Crystal, Space group, Case, Functional, Result
TaWS2Se2, Cm, -, optB88-vdW, density of states within about 0.2 eV of the Fermi level 0.465 states/eV per atom
intermetallic IrRh₃, Pmmm, "neutral Ir vacancy defect (VIr), 32-atom simulation cell, Ir-rich chemical potentials", DFT (PBEsol), formation energy 2.05 eV
Hf₂N₂Se (010), Immm, film 12.3 angstroms in thickness, TM, ionization potential 5.30 eV
ordered W₀.₂₅Mo₀.₇₅Se₀.₅Te₁.₅, Cm, "neutral antisite Mo on the Te sublattice (MoTe) (site 5 of 6), supercell of 24 atoms", HSE06 hybrid DFT, calculated widest gap near the Fermi level 0.462 eV; calculated gap between filled and empty levels 0.000 eV